Calculated properties

Ni2TlP2 (I4/mmm)
functional: r²SCAN+rVV10
density: 7.16 g/cm³
energy above competing phases: 133 meV/atom
cohesive energy: 4.12 eV/atom
states at Fermi level: 0.44 per eV per atom

Na6BiH2Cl (Pmn21)
functional: r²SCAN+rVV10
net moment: 0.00 μB per atom